DFT results

| Crystal | Method | Remark | Result |
|---|---|---|---|
| Mo/Mo(110), single adatom at a close-packed step with alternating Mo and Bi edge atoms | transition-state theory on RPBE with r2SCAN+rVV10's prefactor | the same calculation in r2SCAN+rVV10 missed its lab check on barriers; the adatom is metastable, as it's lower once it enters or rearranges the surface; the added element's arrangement is assumed | edge-diffusion jump rate per path along the base of the step at 25 °C 1.2 s⁻¹; edge-diffusion jump rate per path along the base of the step at 100 °C 330 s⁻¹; edge-diffusion jump rate per path along the base of the step at 250 °C 210000 s⁻¹; edge-diffusion jump rate per path along the base of the step at 400 °C 7.3e+06 s⁻¹ |
| single Ru adatom at an A step (square microfacet) of Ru(0001) whose edge carries Ta in every third site | transition-state theory on r2SCAN+rVV10 with PBEsol's prefactor | this method missed its lab check on barriers; the slab's magnetism may be an artefact; the added element's arrangement is assumed | edge-diffusion jump rate per path along the base of the step at 25 °C 2.5e-05 s⁻¹; edge-diffusion jump rate per path along the base of the step at 100 °C 0.078 s⁻¹; edge-diffusion jump rate per path along the base of the step at 250 °C 750 s⁻¹; edge-diffusion jump rate per path along the base of the step at 400 °C 120000 s⁻¹ |
| single Cu adatom at an A-type step on Cu(111) with Mg in every other edge site | transition-state theory on PBEsol with r2SCAN+rVV10's prefactor | the same calculation in r2SCAN+rVV10 missed its lab check on barriers; the adatom is metastable, as it's lower once it enters or rearranges the surface; the added element's arrangement is assumed | edge-diffusion jump rate per path along the base of the step at 25 °C 450000 s⁻¹; edge-diffusion jump rate per path along the base of the step at 100 °C 1.1e+07 s⁻¹; edge-diffusion jump rate per path along the base of the step at 250 °C 3.9e+08 s⁻¹; edge-diffusion jump rate per path along the base of the step at 400 °C 2.9e+09 s⁻¹ |
| single Al adatom at an A-type step on Al(111) with Si in every other edge site | transition-state theory on PBEsol with r2SCAN+rVV10's prefactor | the same calculation in r2SCAN+rVV10 missed its lab check on barriers; the adatom is metastable, as it's lower once it enters or rearranges the surface; the added element's arrangement is assumed | edge-diffusion jump rate per path along the base of the step at 25 °C 320000 s⁻¹; edge-diffusion jump rate per path along the base of the step at 100 °C 9.6e+06 s⁻¹; edge-diffusion jump rate per path along the base of the step at 250 °C 4.6e+08 s⁻¹; edge-diffusion jump rate per path along the base of the step at 400 °C 4e+09 s⁻¹ |
| single Ag adatom at a square-microfacet (A-type) step on the Co(0001) surface | transition-state theory on RPBE | the same calculation in r2SCAN+rVV10 missed its lab check on barriers; only a scale, as the barrier is under 3 kT | edge-diffusion jump rate per path along the base of the step at 250 °C 9.7e+10 s⁻¹; edge-diffusion jump rate per path along the base of the step at 400 °C 1.9e+11 s⁻¹ |
| single Ir adatom at an A-type step on Ir(111) with Ti in every other edge site | transition-state theory on r2SCAN+rVV10 | this method missed its lab check on barriers; the added element's arrangement is assumed | edge-diffusion jump rate per path along the base of the step at 25 °C 2e-12 s⁻¹; edge-diffusion jump rate per path along the base of the step at 100 °C 1.6e-07 s⁻¹; edge-diffusion jump rate per path along the base of the step at 250 °C 0.062 s⁻¹; edge-diffusion jump rate per path along the base of the step at 400 °C 78 s⁻¹ |
| a single Au adatom at a B step (with a triangular microfacet) of Au(111) | transition-state theory on PBEsol with r2SCAN+rVV10's prefactor | the same calculation in r2SCAN+rVV10 missed its lab check on barriers | edge-diffusion jump rate per path along the base of the step at 25 °C 170000 s⁻¹; edge-diffusion jump rate per path along the base of the step at 100 °C 4.3e+06 s⁻¹; edge-diffusion jump rate per path along the base of the step at 250 °C 1.7e+08 s⁻¹; edge-diffusion jump rate per path along the base of the step at 400 °C 1.3e+09 s⁻¹ |
| a single Os adatom at an A step (with a square microfacet) of Os(0001) | transition-state theory on RPBE with r2SCAN+rVV10's prefactor | the same calculation in r2SCAN+rVV10 missed its lab check on barriers | edge-diffusion jump rate per path along the base of the step at 25 °C 4.4e-16 s⁻¹; edge-diffusion jump rate per path along the base of the step at 100 °C 2e-10 s⁻¹; edge-diffusion jump rate per path along the base of the step at 250 °C 0.00056 s⁻¹; edge-diffusion jump rate per path along the base of the step at 400 °C 2.1 s⁻¹ |